First-principles data

At the ωB97M-V//ωB97X-D3(BJ) level, gaseous AlMe2(OtBu) (name: (tert-butoxo)dimethylaluminium) shows a contribution of carbon 2p atomic orbitals to the molecular orbital that loses an electron on vertical ionization of 54 %, a contribution of oxygen 2p atomic orbitals to the molecular orbital that loses an electron on vertical ionization of 33 %, a contribution of carbon 2s atomic orbitals to the molecular orbital that loses an electron on vertical ionization of 4 %, a contribution of hydrogen 1s atomic orbitals to the molecular orbital that loses an electron on vertical ionization of 4 % and a r_rms of the orbital vacated on vertical ionisation of 2.2 Å. According to r²SCAN, Be_Ga in GaAs (in the q = -1 charge state) has an off-centre shift of beryllium relative to the lattice site of 0.01 Å. At the transition-state theory on rev-vdW-DF2//r²SCAN+rVV10 level, the reaction O-H* + HfCl4 → O-HfCl3* + HCl on hydroxylated (-111) surface of monoclinic HfO₂ with terminal and bridging OH coverages of 2.3 and 2.3 nm⁻², respectively (lateral cell area 1.31 nm², under 10 Pa of gas) (remark: this method missed its lab check on sticking probabilities; the saddle may be that of another motion; with estimated vibrations) shows an Ea(from adsorbed state, 250 °C) in the Arrhenius rate law of 0.48 eV, a log10 of the forward rate constant from the adsorbed state (s⁻¹) at 250 °C of 7.7, a log10 of the back-reaction rate constant in s⁻¹ at 250 °C of 12.7 and a log10 of the reaction probability at 250 °C of 0.0. According to r²SCAN, antiperovskite Ti₃InC has a unit-cell parameter a of 4.232 Å. As measured, Ti3InC (Pm-3m) has a = 4.199 Å (perovskite). At the PBEsol on HSE06 geometries level, Cd_Si in Si (0 charge state, spin-1, near-C_3v symmetry) (remark: the ground state is unsure) shows a N↑ − N↓ summed over all Cd atoms of 0.19 electrons and a N↑ − N↓ summed over all Si atoms of 1.81 electrons. At the r²SCAN + Kubo-Greenwood on PBEsol geometries level, Zr lattice sites left vacant at random in ZrN (Fm-3m) (mean over directions with stationary atoms, defect-to-lattice-site ratio 2.9:100, or 6% of the zirconium positions) (remark: not checked against measurements) shows a residual resistivity ρ0 of 18.0 μΩ·cm and a residual electrical resistivity normalized by defect concentration of 6.2 μΩ cm per % of sites. According to transition-state theory on CCSD(T)//PBE0-D3(BJ), the gas-phase reaction Al(vinyl)3 → AlH(vinyl)2 + C2H2 (remark: not checked against measurements) has a log10 of the high-pressure-limit rate constant in s⁻¹ at 200 °C of -8.7, a log10 of the high-pressure-limit rate constant in s⁻¹ at 300 °C of -4.7 and a log10 of the high-pressure-limit rate constant in s⁻¹ at 400 °C of -1.8. According to PBE0-D3(BJ), the gas-phase reaction Al(CH3CH(CH2)CH3)2(hfac) → AlH(CH3CH(CH2)CH3)(hfac) + CH3C(CH2)CH3 (hfac: hexafluoroacetylacetonate) (remark: not checked against measurements) has a ΔrH(298 K) of 115.3 kJ/mol and a ΔrS(298 K, 1 bar) of 186 J/(mol K). At the r²SCAN+rVV10 + transition-state theory with a kT/h prefactor level, an O vacancy near the interface of HfO2/SiO2 on Si(001) (2.1 Å into the amorphous SiO2 from interface 3, the second interface of SiO2 with HfO2, total charge 0, reaction: Si-Si + H2 → Si-H + H-Si) (remark: one path at one site in one model; not checked against measurements) shows a log10 of the forward rate constant (s⁻¹) from the ZPE-corrected barrier at 125 °C of -6.8, a log10 of the forward rate constant (s⁻¹) from the ZPE-corrected barrier at 400 °C of 1.5, a decadic logarithm of the ZPVE-corrected rate constant of the reverse reaction in s⁻¹ at 125 °C of -28.1 and a decadic logarithm of the ZPVE-corrected rate constant of the reverse reaction in s⁻¹ at 400 °C of -11.1. At the r²SCAN+rVV10 on rescaled rev-vdW-DF2 geometries level, Pt substituting for one Al atom at a depth of 5.3 Å in Al-terminated Al₃Ta(110) (remark: the same calculation in rev-vdW-DF2 missed its lab check on pure metals) shows a substitution energy of Pt for Al relative to bulk Pt and bulk Al of -0.69 eV. According to ωB97X-D3(BJ), gaseous Sn(tBu)(NMe2)⁻ (doublet, anion of: (tert-butyl)(dimethylamido)tin) has a zero-point vibrational energy (ZPVE) of 5.445 eV. According to PBEsol + Landauer transport, Co at the Σ11 (113)[1-10] STGB in fcc Ir (occupying Ir lattice sites, 8.16 solutes per nm²) (remark: the same calculation in r2SCAN missed its lab check on pure metals' clean boundaries; what a magnetic solute adds depends strongly on the functional; may not be converged) has a specific resistance of the spin-up channel of 0.874 fΩ m² and a specific resistance, ↓ spin channel only of 0.754 fΩ m². According to r²SCAN+rVV10 on rescaled rev-vdW-DF2 geometries, O in place of one Si atom 0.6 Å below the Si-terminated hexagonal MoSi2(10-11) surface (structural relaxation displaces oxygen from the site) (remark: the same calculation in rev-vdW-DF2 missed its lab check on pure metals; metastable, as the impurity lies lower away from the site) has a reaction energy for substituting O for Si, consuming H₂O(g) and releasing H₂(g) and Si(s) of 0.53 eV and a solute segregation energy (zero at the corresponding site 4.5 Å deep, negative where this site is more stable) of -2.57 eV. According to LAK on r²SCAN geometries, an O atom (bonded to 3 In and 1 Zn; 3.47 Å from the defect) at an O vacancy holding one H (charge -1; as H on metal; the missing O was bonded to 2 In and 2 Zn; nearest metals Zn at 1.8 Å, In at 2.1 Å, Zn at 2.1 Å, In at 2.4 Å and Ga at 3.3 Å) in amorphous InGaZnO4 (cooled at 270 K/ps) (remark: such values missed their lab check; a learned potential made the glass; it may ionize in a larger cell; metals trap two of the electrons, and in HSE06 such forms are almost never as stable as charge +1) has a NQCC C_Q for ¹⁷O of 3.32 MHz. At the ωB97M-V//ωB97X-D3(BJ) level, the gas-phase dissociation InBr3(thf)⁻ → InBr2(thf) + Br⁻ (thf: tetrahydrofuran) (remark: not checked against measurements) shows an E_diss at 0 K of 1.74 eV. According to r²SCAN, an O atom (neighbours Ga at 1.83 Å (which has 4 O), Ga at 1.87 Å (4 O), Zn at 1.97 Å (4 O); 2.59 Å from the defect) at interstitial H (charge 0; as H on metal; nearest metals Zn at 1.9 Å, Ga at 2.7 Å, Ga at 3.0 Å, Ga at 3.2 Å and Zn at 3.4 Å) in a-In–Ga–Zn–O with cation ratio In:Ga:Zn = 1:2:1 (remark: a learned potential made the glass; the structure isn't a minimum in HSE06; this form is never the stable one in HSE06) has a s-orbital spin population in the atom's PAW sphere of 0.004 electrons and a p-electron spin moment of the atom within its PAW sphere of 0.031 electrons. According to scalar-relativistic r²SCAN, an isolated neutral O–Au atom pair (in the lowest electronic state located) has a highest occupied molecular orbital (HOMO) energy at r = 1.8 Å of -6.29 eV. According to r²SCAN+rVV10, a 4-atom Au cluster on Cu(100) (lowest flat-lying form) has a r_min(Au-Au) within the cluster of 2.69 Å, a shortest distance to a surface Cu atom of 2.51 Å, a cluster net charge from Bader analysis of -1.22 e, a Σm_Hirshfeld over the cluster atoms (spin only) of 0.0 μB and a cluster–support adhesion energy, E_adh (gas-phase cluster fixed in the adsorbed geometry as reference, positive for binding) of 9.89 eV. At the r²SCAN-D4//ωB97X-D3(BJ) level, the gas-phase dissociation [Cu(iPr-amd)]2 → Cu(iPr-amd) + Cu(iPr-amd) (iPr-amd: N,N'-diisopropylacetamidinato) (remark: not checked against measurements) shows a BDE at 0 K of 4.77 eV. According to HSE, a Ga vacancy containing extra H near the interface of amorphous Al₂O₃ on amorphous InGaZnO₄ (a-InGaZnO₄ side of interface 1, d = 2.2 Å) (remark: one site in one model; the passivant doesn't stay bonded at the defect; its depth differs with its charge) has an integrated spin density in charge state -1 of 1 μB, a nearest-neighbour distance of the H atom (H–O), q = -1 of 0.960 Å, a q_IAO(H), charge state -1 of 0.37 e and a largest atomic Hirshfeld spin population, on O, charge state -1 of 0.67 μB. According to detailed balance with unit sticking on optB88-vdW//rev-vdW-DF2, CH₃CHCCCH₂ adsorbed on Ru/Si-terminated CsCl-type RuSi(110) (remark: the same calculation in rev-vdW-DF2 missed its lab check on binding energies) has a log10(kd/s⁻¹) for desorption at 200 °C of -4.5, a log10(kd/s⁻¹) for desorption at 300 °C of -0.3 and a log10(kd/s⁻¹) for desorption at 400 °C of 2.6. According to HSE, wurtzite-type GaN with beryllium substituted on 8.33% and germanium on 8.33% of the cation sites (zero pressure, one Ga₄₀Be₄Ge₄N₄₈ SQS) (remark: not checked against measurements) has an electromechanical coupling coefficient k_t² of 1.1 %. According to optB88-vdW//rev-vdW-DF2, the reaction Ta((CH3)3CNH)(NH)* → Ta((CH3)3CNH)N* + H* on N-terminated ε-TaN(10-11) (remark: this method puts whole depositions too far uphill) has a reaction energy for separately adsorbed reactants and products of -0.69 eV. At the PBEsol at r²SCAN's lattice level, a nearest-neighbor B_Si–Ti_Si pair in β-Si₃N₄ (Cs geometry, charge q = -1) shows an average distance between the defect B atom and 3 neighboring N atoms of 1.583 Å.